Computed values

formula  symmetry  case  functional  remark  result
PtPd$_{2}$Au  P4/mmm  -  PBEsol  -  bulk modulus B 217 GPa
SrHfNiAs$_{2}$  I$\bar{4}$m2  -  r²SCAN  -  mass density 7.275 g/cm3; nearest-neighbor distance averaged over all atoms 2.723 Å; unit-cell parameter a 4.016 Å; unit cell dimension c 13.43 Å; ⟨d⟩ from the Hf site to its 4 NNs 2.569 Å
RbHS  P2$_{1}$/m  under biaxial strain of +1.5% in the (010) plane  RS-DDH  -  calculated bandgap 5.81 eV
Pd$_{2}$CuAs  Fm$\bar{3}$m  -  SCAN  -  density of states within about 0.2 eV of the Fermi energy 0.382 states/eV per atom; mean Fermi speed 6.960 10⁵ m/s
MgLa$_{3}$N  Pm$\bar{3}$m  -  HSE06  -  volume 27.8 Å³/atom
Zr3Cu  P4/mmm  -  HISS  -  calculated bandgap 0.00 eV
LaBiTiAlO6  R3  -  r²SCAN  without LO-TO splitting  highest phonon wavenumber at q = 0 (without LO–TO splitting) 716 1/cm
PtAuIn$_{2}$  P$\bar{3}$m1  -  r²SCAN  -  heat of formation -0.47 eV/atom
TiVMoRuN$_{2}$  C2  -  TPSS  -  density of states within about 0.4 eV of the Fermi energy 0.632 states/eV per atom
Ta$_{2}$Nb  P4/nmm  -  HSE06  without LO-TO splitting  highest phonon wavenumber at q = 0 (without LO–TO splitting) 202 1/cm
TaFe4Pd  F-43m  -  vdW-DF-cx  doubtful: it includes the strain energy of another functional's geometry  heat of formation -0.15 eV/atom
HfTi$_{2}$GeO$_{8}$  Cmmm  -  r²SCAN  -  volume 10.7 Å³/atom
Ga$_{2}$AlPSb$_{2}$  Imm2  -  r²SCAN  -  heat of formation -0.30 eV/atom
Cd2ICl5  C2  -  HSE06  -  bulk modulus B 2 GPa
Sc3CPb  Pm-3m  -  PBEsol  -  density of states within about 0.2 eV of the Fermi energy 0.504 states/eV per atom; modulus of rigidity (Hill average) 82.87 GPa; E$_{Hill}$ 196.8 GPa; elastic tensor component C$_{11}$ 229.8 GPa; elastic tensor component C$_{12}$ 42.61 GPa; elastic tensor component C$_{44}$ 76.40 GPa
KNaTiF$_{6}$  P312  under biaxial strain of +1% in the (10$\bar{1}$0) plane  PET-OMat-S (machine-learned potential)  -  volume 17.5 Å³/atom
Ca$_{2}$ZrTiO$_{6}$  C2/m  -  SevenNet-l3i5 (machine-learned potential)  -  heat of formation -3.17 eV/atom
Cs$_{2}$ThCl$_{4}$IBr  Cm  -  r²SCAN  -  mass density 4.078 g/cm3; nearest-neighbor distance averaged over all atoms 2.974 Å; unit-cell parameter a 14.13 Å; lattice constant b 7.777 Å; unit cell dimension c 6.274 Å; conventional-cell β 91.72 deg
AgAuCuSbTe$_{4}$  P222  -  r2SCAN+SOC  -  density of states within about 0.2 eV of the Fermi energy 0.594 states/eV per atom
Ac$_{4}$N$_{2}$O$_{2}$BrCl  C222  -  SevenNet-0 (machine-learned potential)  doubtful: the cell and its end members may not have kept one structure  mixing enthalpy with respect to I$\bar{4}$m2 Ac$_{2}$NOBr and I$\bar{4}$m2 Ac$_{2}$NOCl 0.808 meV per atom
HfTiGe2O8  Cmmm  -  r²SCAN  without LO-TO splitting  highest phonon wavenumber at q = 0 (without LO–TO splitting) 828 1/cm
Sn$_{3}$TaC  Pm$\bar{3}$m  -  r²SCAN  -  mass density 9.269 g/cm3; nearest-neighbor distance averaged over all atoms 2.499 Å; unit-cell parameter a 4.616 Å; ⟨d⟩ from the Sn site to its 2 NNs 2.308 Å
Na$_{4}$Zn  I4/mmm  -  HSE06  -  modulus of rigidity (Hill average) 3.85 GPa; E$_{Hill}$ 10.16 GPa; elastic tensor component C$_{11}$ 15.23 GPa; elastic tensor component C$_{12}$ 3.95 GPa; elastic tensor component C$_{13}$ 8.68 GPa; elastic tensor component C$_{33}$ 11.79 GPa
Hf2Ti2CN3  P-3m1  on the lattice of Hf2Zr2CN3  OFR2  -  density of states within about 0.2 eV of the Fermi energy 0.344 states/eV per atom
AgNa$_{2}$BiBr$_{6}$  R3  -  r2SCAN+D3(BJ)-ATM  -  hole eff. mass (directional harmonic avg.) 0.876 m0
ordered Hg$_{0.5}$Zn$_{0.5}$Se  I$\bar{4}$2d  under an applied pressure of 4.5 GPa  HSE06  -  lowest zone-centre optic mode frequency (negative when imaginary) 26.01 1/cm
TlAsS$_{2}$  R3m  -  HSE06  -  lowest zone-centre optic mode frequency (negative when imaginary) -87.83 1/cm
WNb$_{2}$C$_{2}$Si  P6$_{3}$/mmc  -  HSE06  -  elastic tensor component C$_{33}$ 343.0 GPa; elastic tensor component C$_{44}$ 176.1 GPa; Voigt-Reuss-Hill Poisson ratio ν$_{VRH}$ 0.316; longitudinal sound velocity v$_{l}$ (polycrystalline) 6.656 km s⁻¹; v$_{t}$ (polycrystal) 3.455 km s⁻¹; Debye temperature (elastic) 496.3 K
AgInGeO$_{4}$  I$\bar{4}$  -  PBEsol  doubtful  static k value 9.6
Pb$_{2}$TiNbO$_{6}$  P4/mmm  -  PBEsol  -  volume 12.6 Å³/atom
La4In4SeS  C2/m  -  LDA (VWN)  -  density of states within about 0.2 eV of the Fermi energy 0.341 states/eV per atom
InAl5Sb6  P3m1  on the lattice of InGa5Sb6  PET-OMAD-S (machine-learned potential)  -  lowest zone-centre optic mode frequency (negative when imaginary) 27.19 1/cm